Simulation summary

compound	symmetry	system	functional	result
Bi3Sb3S2Te7	P1	As substituting for Te (site 1 of 7), 1 in 14	HSE06+D3(BJ)	calculated widest gap in the density of states around EF 0.548 eV; calculated energy separation between the highest filled and lowest empty states 0.000 eV
Ag3Cu2Al5	Cm	-	MGGAC	mean density of states in a window of roughly ±0.4 eV centred on EF 0.236 states/eV per atom